| Crystal | Space group | Method | Result |
|---|---|---|---|
| Al3S4 | Cmmm | PBEsol | DOS near E_F (about ±0.2 eV) 0.137 states/eV per atom; Voigt–Reuss–Hill shear modulus 51.33 GPa; Young's modulus E in the Hill approximation 126.0 GPa; Poisson's ratio (Hill) 0.228; polycrystalline P-wave velocity 7.131 km/s; transverse sound velocity v_t of the polycrystalline aggregate 4.234 km/s |
| ZnHg2Se3 | P-3m1, No. 164 | HISS | DOS near E_F (about ±0.2 eV) 0.315 states/eV per atom |